Simulation summary

crystal	case	theory	remark	result
Si₅₂N₅₆H₁₆ supercell representing Si-rich amorphous SiN:H with 13 at% H	one H2 molecule, at one cell's bottleneck, in a ring of 7 Si and 5 N atoms, centred 1.3 Å from the nearest atom of the undisturbed glass, closest contact H to H 1.54 Å, at the transition state	r²SCAN+rVV10	the glass is a bond-switching model	maximum guest harmonic frequency in the frozen-host approximation 4230 1/cm; rigid-host harmonic frequency ω of guest mode 2 (in descending order of frequency) 1220 1/cm; guest harm. vib. freq. (3rd highest, glass fixed) 1000 1/cm; 4th highest harmonic frequency of the guest (host atoms fixed) 660 1/cm; 5th highest harmonic frequency of the guest (host atoms fixed) 300 1/cm
amorphous SiO2 of ordinary density, built by bond switching	one Cl2 molecule, at one cell's lowest site, centred 2.88 Å from the nearest atom of the undisturbed glass, closest contact Cl to O 3.10 Å, at rest	r²SCAN+rVV10	the glass is a bond-switching model	maximum guest harmonic frequency in the frozen-host approximation 550 1/cm; rigid-host harmonic frequency ω of guest mode 2 (in descending order of frequency) 130 1/cm; guest harm. vib. freq. (3rd highest, glass fixed) 100 1/cm; 4th highest harmonic frequency of the guest (host atoms fixed) 60 1/cm; 5th highest harmonic frequency of the guest (host atoms fixed) 60 1/cm; 6th highest harmonic frequency of the guest (host atoms fixed) 40 1/cm
ZrSiO₄ in non-crystalline form	one triplet O2 molecule, at one cell's bottleneck, in a ring of 5 Zr, 4 Si and 9 O atoms, centred 2.01 Å from the nearest atom of the undisturbed glass, closest contact O to O 2.44 Å, at the transition state	r²SCAN+rVV10	a learned potential made the glass; bonds of the glass change; the search can miss sites where the gas takes an electron or reacts	maximum guest harmonic frequency in the frozen-host approximation 1610 1/cm; rigid-host harmonic frequency ω of guest mode 2 (in descending order of frequency) 310 1/cm; guest harm. vib. freq. (3rd highest, glass fixed) 200 1/cm; 4th highest harmonic frequency of the guest (host atoms fixed) 180 1/cm; 5th highest harmonic frequency of the guest (host atoms fixed) 120 1/cm
amorphous GeS2	one NH3 molecule, at one cell's bottleneck, in a ring of 11 Ge and 11 S atoms, centred 2.4 Å from the nearest atom of the undisturbed glass, closest contact H to S 2.24 Å, at the transition state	r²SCAN+rVV10	a learned potential made the glass; the barrier is only a lower bound for its path; a lower path may be missing	maximum guest harmonic frequency in the frozen-host approximation 3570 1/cm; rigid-host harmonic frequency ω of guest mode 2 (in descending order of frequency) 3550 1/cm; guest harm. vib. freq. (3rd highest, glass fixed) 3430 1/cm; 4th highest harmonic frequency of the guest (host atoms fixed) 1630 1/cm; 5th highest harmonic frequency of the guest (host atoms fixed) 1620 1/cm; 6th highest harmonic frequency of the guest (host atoms fixed) 1020 1/cm
organosilicate glass (SiCOH) with one methyl group to each Si (modelled as Si22C22O33H66)	one Kr atom, at one cell's bottleneck, centred 1.68 Å from the nearest atom of the undisturbed glass, closest contact Kr to H 2.78 Å, at the transition state	r²SCAN+rVV10	the glass is a bond-switching model; what the saddle joins is unconfirmed; the top is approximate, as no saddle converged	maximum guest harmonic frequency in the frozen-host approximation 110 1/cm; rigid-host harmonic frequency ω of guest mode 2 (in descending order of frequency) 70 1/cm
Al₃O₃N in non-crystalline form	one N2 molecule, at rest in the lowest-energy site of one cell, centered 2.53 Å from the nearest atom of the pristine glass, shortest contact N–O 2.59 Å	r²SCAN+rVV10	a learned potential made the glass; bonds of the glass change; for the intact gas, which may also react with the glass	maximum guest harmonic frequency in the frozen-host approximation 2460 1/cm; rigid-host harmonic frequency ω of guest mode 2 (in descending order of frequency) 280 1/cm; guest harm. vib. freq. (3rd highest, glass fixed) 260 1/cm; 4th highest harmonic frequency of the guest (host atoms fixed) 220 1/cm; 5th highest harmonic frequency of the guest (host atoms fixed) 180 1/cm; 6th highest harmonic frequency of the guest (host atoms fixed) 100 1/cm
amorphous GeSe2	one CO molecule, at one cell's lowest site, centred 3.41 Å from the nearest atom of the undisturbed glass, closest contact C to Se 3.16 Å, at rest	r²SCAN+rVV10	a learned potential made the glass	maximum guest harmonic frequency in the frozen-host approximation 2160 1/cm; rigid-host harmonic frequency ω of guest mode 2 (in descending order of frequency) 180 1/cm; guest harm. vib. freq. (3rd highest, glass fixed) 100 1/cm; 4th highest harmonic frequency of the guest (host atoms fixed) 80 1/cm; 5th highest harmonic frequency of the guest (host atoms fixed) 70 1/cm; 6th highest harmonic frequency of the guest (host atoms fixed) 50 1/cm
As₂Se₃ in non-crystalline form	one CO molecule, at rest in the lowest-energy site of one cell, centered 3.26 Å from the nearest atom of the pristine glass, shortest contact O–Se 3.35 Å	r²SCAN+rVV10	a learned potential made the glass	maximum guest harmonic frequency in the frozen-host approximation 2140 1/cm; rigid-host harmonic frequency ω of guest mode 2 (in descending order of frequency) 130 1/cm; guest harm. vib. freq. (3rd highest, glass fixed) 110 1/cm; 4th highest harmonic frequency of the guest (host atoms fixed) 80 1/cm; 5th highest harmonic frequency of the guest (host atoms fixed) 70 1/cm; 6th highest harmonic frequency of the guest (host atoms fixed) 40 1/cm
ZrO₂ in non-crystalline form	one triplet O2 molecule, most stable site in a single supercell, center 2.09 Å from the nearest unperturbed host atom, shortest guest–host distance d(O–O) = 2.39 Å, static	r²SCAN+rVV10	a learned potential made the glass; bonds of the glass change; the search can miss sites where the gas takes an electron or reacts	maximum guest harmonic frequency in the frozen-host approximation 1530 1/cm; rigid-host harmonic frequency ω of guest mode 2 (in descending order of frequency) 260 1/cm; guest harm. vib. freq. (3rd highest, glass fixed) 210 1/cm; 4th highest harmonic frequency of the guest (host atoms fixed) 200 1/cm; 5th highest harmonic frequency of the guest (host atoms fixed) 170 1/cm; 6th highest harmonic frequency of the guest (host atoms fixed) 120 1/cm
MgAl₂O₄ in non-crystalline form	one N2 molecule, at rest in the lowest-energy site of one cell, centered 1.59 Å from the nearest atom of the pristine glass, shortest contact N–Mg 2.27 Å	r²SCAN+rVV10	a learned potential made the glass; bonds of the glass change	maximum guest harmonic frequency in the frozen-host approximation 2420 1/cm; rigid-host harmonic frequency ω of guest mode 2 (in descending order of frequency) 330 1/cm; guest harm. vib. freq. (3rd highest, glass fixed) 250 1/cm; 4th highest harmonic frequency of the guest (host atoms fixed) 220 1/cm; 5th highest harmonic frequency of the guest (host atoms fixed) 220 1/cm; 6th highest harmonic frequency of the guest (host atoms fixed) 160 1/cm
CaMgSi₂O₆ in non-crystalline form	one He atom, at rest in the lowest-energy site of one cell, centered 2.39 Å from the nearest atom of the pristine glass, shortest contact He–Ca 2.43 Å	r²SCAN+rVV10	a learned potential made the glass	maximum guest harmonic frequency in the frozen-host approximation 310 1/cm; rigid-host harmonic frequency ω of guest mode 2 (in descending order of frequency) 260 1/cm; guest harm. vib. freq. (3rd highest, glass fixed) 140 1/cm
x = 1.5 composition of a-SiOₓ modeled by Si₄₄O₆₆	one triplet O2 molecule, most stable site in a single supercell, center 2.99 Å from the nearest unperturbed host atom, shortest guest–host distance d(O–O) = 2.93 Å, static	r²SCAN+rVV10	the glass is a bond-switching model; the search can miss sites where the gas takes an electron or reacts	maximum guest harmonic frequency in the frozen-host approximation 1630 1/cm; rigid-host harmonic frequency ω of guest mode 2 (in descending order of frequency) 110 1/cm; guest harm. vib. freq. (3rd highest, glass fixed) 90 1/cm; 4th highest harmonic frequency of the guest (host atoms fixed) 60 1/cm; 5th highest harmonic frequency of the guest (host atoms fixed) 60 1/cm; 6th highest harmonic frequency of the guest (host atoms fixed) 40 1/cm
amorphous Ga2O3	one triplet O2 molecule, at one cell's lowest site, centred 0.79 Å from the nearest atom of the undisturbed glass, closest contact O to O 2.45 Å, at rest	r²SCAN+rVV10	a learned potential made the glass; bonds of the glass change; the search can miss sites where the gas takes an electron or reacts	maximum guest harmonic frequency in the frozen-host approximation 1570 1/cm; rigid-host harmonic frequency ω of guest mode 2 (in descending order of frequency) 270 1/cm; guest harm. vib. freq. (3rd highest, glass fixed) 260 1/cm; 4th highest harmonic frequency of the guest (host atoms fixed) 160 1/cm; 5th highest harmonic frequency of the guest (host atoms fixed) 130 1/cm; 6th highest harmonic frequency of the guest (host atoms fixed) 90 1/cm
GeSe in non-crystalline form	one He atom, at rest in the lowest-energy site of one cell, centered 2.75 Å from the nearest atom of the pristine glass, shortest contact He–Se 2.82 Å	r²SCAN+rVV10	a learned potential made the glass	maximum guest harmonic frequency in the frozen-host approximation 300 1/cm; rigid-host harmonic frequency ω of guest mode 2 (in descending order of frequency) 240 1/cm; guest harm. vib. freq. (3rd highest, glass fixed) 160 1/cm
LaAlO₃ in non-crystalline form	one He atom, at one cell's bottleneck, in a ring of 2 Al, 2 La and 4 O atoms, centred 1.79 Å from the nearest atom of the undisturbed glass, closest contact He to O 2.08 Å, at the transition state	r²SCAN+rVV10	a learned potential made the glass	maximum guest harmonic frequency in the frozen-host approximation 720 1/cm; rigid-host harmonic frequency ω of guest mode 2 (in descending order of frequency) 340 1/cm
Hf₂Si₂O₅N₂ in non-crystalline form	one H2O molecule, at rest in the lowest-energy site of one cell, centered 2.21 Å from the nearest atom of the pristine glass, shortest contact H–O 1.48 Å	r²SCAN+rVV10	a learned potential made the glass; for the intact gas, which may also react with the glass	7th highest harmonic frequency of the guest (host atoms fixed) 550 1/cm; 8th highest harmonic frequency of the guest (host atoms fixed) 320 1/cm; 9th highest harmonic frequency of the guest (host atoms fixed) 180 1/cm
Ta₃N₅ in non-crystalline form	one He atom, at one cell's bottleneck, in a ring of 4 Ta and 4 N atoms, centred 1.84 Å from the nearest atom of the undisturbed glass, closest contact He to N 2.04 Å, at the transition state	r²SCAN+rVV10	a learned potential made the glass; bonds of the glass change	maximum guest harmonic frequency in the frozen-host approximation 830 1/cm; rigid-host harmonic frequency ω of guest mode 2 (in descending order of frequency) 750 1/cm
GeO₂ in non-crystalline form	one H2O molecule, at one cell's bottleneck, in a ring of 11 Ge and 11 O atoms, centred 2.18 Å from the nearest atom of the undisturbed glass, closest contact H to O 1.89 Å, at the transition state	r²SCAN+rVV10	a learned potential made the glass	7th highest harmonic frequency of the guest (host atoms fixed) 270 1/cm; 8th highest harmonic frequency of the guest (host atoms fixed) 170 1/cm